{"formula": "tetragonal Bi₂CdSr", "sg": "I4/mmm", "xc": "r2SCAN", "density ρ [g cm⁻³]": 8.07, "E_coh per atom [eV atom⁻¹]": 2.44, "total DOS at the Fermi energy [per eV per atom]": 0.21, "expt.": "density = 8.35 g/cm³ (SrZnBi2 type, single crystal, X-ray density, X-ray diffraction)"}
{"formula": "tetragonal barium copper sulfide fluoride (BaCuSF)", "sg": "P4/nmm", "xc": "r2SCANh", "volume per atom [A^3/atom]": 19.0}